First-principles data

r2SCAN gives a Ga atom (bonded to 4 O; 3.46 Å from the defect) at an O vacancy holding two H (charge +2; as one H on metal and a hydroxyl; the missing O was bonded to 1 In, 1 Ga and 1 Zn; nearest metals In at 2.0 Å, Ga at 2.0 Å, Zn at 2.5 Å, Zn at 2.9 Å and Ga at 2.9 Å) in non-crystalline InGaZnO₄ formed by cooling at 3 kelvin per picosecond (remark: not checked against measurements; a learned potential made the glass; without the cell's charged background, about 0.2 eV higher per unit of positive charge; with the core hole its sign may differ) an initial-state contribution to the Ga 1s binding energy shift from the average over Ga atoms in the defect-free film of 0.05 eV and a Ga 1s BE shift (initial state only, same atom, defective minus pristine) of 0.07 eV.

DD-r2SCAN gives the (F(O) + C(Si)) complex in alpha-quartz SiO₂ [P3₂21] (charge-state-specific ground-state geometry) (remark: not checked against measurements) a relaxation volume ΔV_rel of the 0 charge state of -3.2 Å3.